Formula, Symmetry, Functional, Mean atomic volume [A^3/atom]
LuYRh8B8, P-4m2, DFT (r2SCAN), 11.5
Ti₃SiO₆, P1̄, r2SCAN+U, 10.8
copper gallium chromium selenide (CuGa₃Cr₈Se₁₆), P4̄m2, DFT (r2SCAN), 21.1
Mg₂O₅S, Pnma, r2SCAN+U+rVV10, 11.1
indium titanium ruthenium oxide (InTi₂RuO₅), Pmma, r2SCAN+U, 13.4
iron molybdenum oxide (FeMo₃O₆), Pc, r2SCAN+U, 11.6
yttrium manganese oxide (YMn₃O₅), P6₃/mmc, DFT (r2SCAN), 12.8
MgBe₄C₂HF, P6₃mc, DFT (r2SCAN), 8.1